r2SCAN meta-GGA predicts that SrScRh$_2$ (P4/mmm) has a width of hyperbolic range of 0.00 eV and a mean interband ε2 from 800 to 2500 nm of 28.
r2SCAN meta-GGA gives Y$_3$Pd$_2$Ga$_7$ (Cmmm) a width of hyperbolic range of 0.00 eV and a mean interband ε2 from 800 to 2500 nm of 42.
r²SCAN+rVV10 predicts that La$_3$SbS$_2$ (Immm) has a width of hyperbolic range of 0.00 eV and a mean interband ε2 from 800 to 2500 nm of 3.6.
r2SCAN meta-GGA predicts that LaAg6Si2 (P4/mmm) has a width of hyperbolic range of 0.00 eV and a mean interband ε2 from 800 to 2500 nm of 32.
r2SCAN meta-GGA predicts that Hf3CuZn12 (P4/mmm) has a width of hyperbolic range of 0.00 eV and a mean interband ε2 from 800 to 2500 nm of 44.
r²SCAN+rVV10 gives Sr2GaBi5 (I4mm) a width of hyperbolic range of 0.00 eV and a mean interband ε2 from 800 to 2500 nm of 46.
r2SCAN meta-GGA predicts that ScHf$_2$Pd$_3$ (Imma) has a width of hyperbolic range of 0.00 eV and a mean interband ε2 from 800 to 2500 nm of 36.
r2SCAN meta-GGA predicts that TaNb$_2$Mn (P4/mmm) has a width of hyperbolic range of 0.00 eV and a mean interband ε2 from 800 to 2500 nm of 53.
r2SCAN meta-GGA gives NiIrZn (I4mm) a width of hyperbolic range of 0.00 eV and a mean interband ε2 from 800 to 2500 nm of 57.
r2SCAN meta-GGA predicts that CrNi$_5$As (P4/mmm) has a width of hyperbolic range of 0.00 eV and a mean interband ε2 from 800 to 2500 nm of 46.
r2SCAN meta-GGA gives La$_5$PdZn$_4$ (P4/mmm) a width of hyperbolic range of 0.00 eV and a mean interband ε2 from 800 to 2500 nm of 36.
r2SCAN meta-GGA predicts that Y$_2$Ni$_3$PtGa$_2$ (P3m1) has a width of hyperbolic range of 0.00 eV and a mean interband ε2 from 800 to 2500 nm of 31.